Computed values

Calculations on vacancy-mediated vanadium diffusion on the tantalum sublattice in WC-type tantalum(III) nitride (path: the lowest for long-range travel within one plane) with DFT (r2SCAN) (remark: not checked against measurements) yield a lowest principal value of the saddle's elastic dipole less the ground state's orientation average (positive if it expands the crystal) of 0.6 eV, a middle principal value of the saddle's elastic dipole less the ground state's orientation average (positive if it expands the crystal) of 2.7 eV and a highest principal value of the saddle's elastic dipole less the ground state's orientation average (positive if it expands the crystal) of 17.8 eV. With r2SCAN+rVV10, we obtain for the etch step (*Si)2SiI2 + HI(g) → (*Si)SiI3 + *SiH (HI breaking the Si-Si back bond; once the site has reacted with 1 HI) on Si(100)-(2×1), with one H on each dimer atom (1.18 nm² cell) (remark: not checked against measurements) an adsorption energy before reaction (negative if bound) of -0.19 eV and a reaction energy (from the separated reactants to the product) of -0.59 eV. Calculations on the aqueous cleavage of the Hf-O bond of HfF3-OHf(OH)3 (a cluster model of HfO2) by H2O2 (keeping its O-O bond) (3 further explicit waters, etchant at 1 mol/L, a path on which the metal first binds the new group) with ωB97M-V/SMD//B3LYP-D4 (remark: this method missed its lab check; includes the metal's uptake of water; the metal may hold too few waters; forms with a further bridge, which can be much lower, were left out) yield an electronic energy of the third intermediate relative to the separated reactants (with the bond whole and a new group other than water on the metal) of -209.5 kJ/mol, an electronic energy of the fourth transition state relative to the separated reactants (Hf-O breaks) of -156.5 kJ/mol and an electronic energy of the product complex relative to the separated reactants of -171.8 kJ/mol. With PBEsol on HSE06 geometries, we obtain for a defect pair of aluminum incorporated on the tin sublattice and antimony incorporated on the tin sublattice in cassiterite (tin(IV) oxide) (charge +1, spin 1/2, about C1 symmetry, nucleus: Sn with 6 O at 2.06 to 2.09 Å, 3.67 Å from the atom with the most spin) (remark: the isotropic part lacks core polarization) an isotropic ¹¹⁹Sn hyperfine coupling a of 43.4 MHz and an axial ¹¹⁹Sn hyperfine coupling b (A∥ = a + 2b) of -0.29 MHz. With r2SCAN+rVV10, we obtain for one H2 molecule on free-standing graphene with a divacancy rebuilt as three pentagons and three heptagons (in its physisorption well) (remark: the molecule can also react with the sheet) a distance of its centre of mass from the sheet's mid-plane of 2.97 Å, a lateral distance of its centre of mass from the defect's centre of 1.90 Å, an acute angle between the molecule's axis and the sheet's normal of 69 degrees, a Bader charge of the molecule of 0.00 e, a shortest distance from the molecule's H to the sheet's C of 3.14 Å and a H-H bond length in the molecule of 0.744 Å. With hybrid DFT (HSE06), we obtain for Cd on Ga's site next to Cd on Ga's site in wurtzite GaN [P63mc] (charge -1, spin 1/2, about Cs symmetry, nucleus: Cd with 4 N at 2.15 to 2.19 Å, part of the defect, 2.19 Å from the atom with the most spin, the higher in isotropic coupling's size of 2 such) (remark: the isotropic part lacks core polarization) an isotropic ¹¹¹Cd hyperfine coupling a of 258 MHz and an axial ¹¹¹Cd hyperfine coupling b (A∥ = a + 2b) of -29.7 MHz. Calculations on wurtzite-phase Al0.75Sc0.25N in which arsenic occupies 4.17% of the anion positions (stress-free, one quasi-random Al36Sc12N46As2 cell, lowest unconstrained path found for polarization reversal in 48 formula units) with r2SCAN+rVV10 (remark: not checked against measurements) yield a switching barrier of 79.2 meV per formula unit. Calculations on the reaction Al(CH3)2Cl* → Al(CH3)Cl* + CH3* on Al/Rh-terminated RhAl(110) precovered with 15.8 Al per nm² (1.01 nm² cell) with harmonic transition-state theory on rev-vdW-DF2 (remark: this method missed its lab check on clean surfaces' barriers; the surface itself rearranges; may be too fast, as any rise to the separated fragments isn't counted) yield a log10 of the forward rate constant in s⁻¹ (200 °C) of 12.3, a log10 of the forward rate constant in s⁻¹ (300 °C) of 12.4, a log10 of the forward rate constant in s⁻¹ (400 °C) of 12.4 and a log10 of the reaction probability per collision from the gas (300 °C) of 0.0. Calculations on interstitial Mg in cristobalite-like GeSe2 [I-42d] with DD-RSH-CAM (remark: this charge state isn't settled) yield a distance from the Mg atom to its nearest neighbour, Se (charge -2) of 2.55 Å. With harmonic transition-state theory on RPBE//rev-vdW-DF2, we obtain for the reaction Ti(N(CH3)2)3(Cp)* → Ti(N(CH3)2)2(Cp)* + N(CH3)2* on Si-terminated C54-TiSi2(111) precovered with 3.3 N(CH3)2 per nm² (1.82 nm² cell) (remark: may be too fast, as any rise to the separated fragments isn't counted) a log10 of the reaction probability per collision from the gas (300 °C, if the layer doesn't block it) of -33.9. With r2SCAN on HSE06 geometries, we obtain for Ni on Si's site in zinc-blende SiGe [F-43m] (an ordered alloy, charge -2, spin 1, about C3v symmetry, nucleus: Ni with 4 Ge at 2.33 Å, part of the defect and with the most spin) a net spin on the atom (in its Voronoi cell) of 1.054 electrons. With RPBE-D3(0) on r2SCAN+rVV10 geometries, we obtain for one N atom on free-standing monolayer h-BN with a single B vacancy whose 3 rim atoms are replaced by O (at the transition state for passing through) (remark: the highest hop lies on one face, not in the crossing; the top is a crossing of two spin states, not a saddle; changing places with one of the sheet's atoms may be far easier) a net spin moment of 1 μB, a size of the largest atomic moment that opposes the main one (in its PAW sphere) of 0.14 μB and a size of the largest atomic moment (in its PAW sphere) of 0.86 μB. Calculations on a ferroelectric Pca2_1 HfO2(111) film sandwiched between Ru(0001) electrodes under short-circuit conditions (6 cation planes thick, hcp Ru strained to fit the film, abrupt single-domain model, polarization counted from cubic fluorite, with 1/2 N added for each outermost cation at its top interface, polarized away from the top interface, at the interface that the polarization points away from) with r2SCAN+rVV10 (remark: not checked against measurements) yield an areal density of contacts from the film's N to the electrode's Ru of 13.4 per nm², a shortest length of contacts from the film's N to the electrode's Ru of 1.89 Å, a mean length of contacts from the film's N to the electrode's Ru of 1.95 Å, an areal density of contacts from the film's O to the electrode's Ru of 8.9 per nm², a shortest length of contacts from the film's O to the electrode's Ru of 2.19 Å and a mean length of contacts from the film's O to the electrode's Ru of 2.27 Å. Calculations on Ni(tmeda)Cl2 + NH2 → Ni(CH3N(CH2)CH2CH2N(CH3)CH3)Cl2 + NH3 in the gas phase (tmeda: tetramethylethylenediamine) with ωB97M-V//ωB97X-D3(BJ) (ωB97X-V for some structures) (remark: spin-contaminated) yield a Eckart tunneling factor at the highest transition state (100 °C) of 2.8, a Eckart tunneling factor at the highest transition state (200 °C) of 1.8, a Eckart tunneling factor at the highest transition state (300 °C) of 1.5 and a Eckart tunneling factor at the highest transition state (400 °C) of 1.3. With optB88-vdW//rev-vdW-DF2, we obtain for CH2OH adsorbed on Mo(110) precovered with 1.1 PhMe per nm² (1.75 nm² cell) (remark: the same calculation in rev-vdW-DF2 missed its lab check on clean surfaces; the clean surface's cell may differ in width) a change in adsorption energy from the clean surface (positive if weaker) of 0.28 eV. Calculations on NH3 adsorbed on Rh(211) precovered with 5.6 Cl per nm² (1.07 nm² cell) with rev-vdW-DF2 yield a shortest bond from adsorbate N to surface Rh of 2.13 Å and a N-H bond length within the adsorbate of 1.03 Å.